Simulation summary

cubic Ba₂ZnNbO₆ in Fm-3m was studied in r2SCAN, where its formation energy equals -2.65 eV/atom.
RhAu$_5$ in Amm2 was studied in r2SCAN, where its formation energy equals 0.10 eV/atom.
Within r2SCAN, ordered NiIn$_{0.5}$Ga$_{2.5}$ in Immm is found to have a formation energy of -0.17 eV/atom.
Mg$_8$RuAu$_2$ in Immm was studied in r2SCAN, where its formation energy equals -0.29 eV/atom.
Gd$_3$Mg$_3$TlIn$_2$ in P$\bar{6}$2m was studied in r2SCAN, where its formation energy equals -0.46 eV/atom.
Within r2SCAN+rVV10, RbY$_2$InS$_4$ in P$\bar{6}$m2 is found to have a formation energy of -1.90 eV/atom.
Within r2SCAN+rVV10, FeCrSe$_4$ in C2/m is found to have a formation energy of -0.47 eV/atom.
Ba$_3$Fe$_2$TcO$_9$ in P$\bar{3}$m1 was studied in r2SCAN+U, where its formation energy equals -2.40 eV/atom.
Rb3Ce2AcSe6 in C2/m was studied in r2SCAN+rVV10, where its formation energy equals -2.04 eV/atom.
Within r2SCAN+rVV10, Ba$_2$MgBiSb in Cmc2$_1$ is found to have a formation energy of -1.09 eV/atom.
CuMnScSe$_3$ in P2$_1$/m was studied in r2SCAN, where its formation energy equals -1.09 eV/atom.
Within r2SCAN, Y2IrP in Amm2 is found to have a formation energy of -1.26 eV/atom.
CaLa in P$\bar{3}$m1 was studied in r2SCAN, where its formation energy equals 0.01 eV/atom.
Within r2SCAN, NaLuPd$_2$F$_8$ in I422 is found to have a formation energy of -2.65 eV/atom.
BaCaCd2F8 in Pmmm was studied in r2SCAN, where its formation energy equals -3.29 eV/atom.
Within r2SCAN+rVV10, Nb3AtBr7 in P3m1 is found to have a formation energy of -1.01 eV/atom.
TlSnCl3 in Cmcm was studied in r2SCAN+rVV10, where its formation energy equals -1.20 eV/atom.
Hf$_4$CoPd in P4/mcc was studied in r2SCAN, where its formation energy equals -0.34 eV/atom.
Within r2SCAN, LaPd$_2$Sn$_2$ in P4/nmm is found to have a formation energy of -0.86 eV/atom.
Within r2SCAN, BaMg$_2$P$_2$ in I4/mmm is found to have a formation energy of -1.10 eV/atom.
Within r2SCAN+rVV10, Ba2Ag3InBi4 in P-4m2 is found to have a formation energy of -0.46 eV/atom.
Ba$_2$Ag$_2$Zn$_{15}$ in R$\bar{3}$m was studied in r2SCAN, where its formation energy equals -0.15 eV/atom.
Within r2SCAN, Y6BSe5 in C2/m is found to have a formation energy of -1.85 eV/atom.
Within r2SCAN, RhPd$_2$Pt$_6$ in C2/m is found to have a formation energy of 0.02 eV/atom.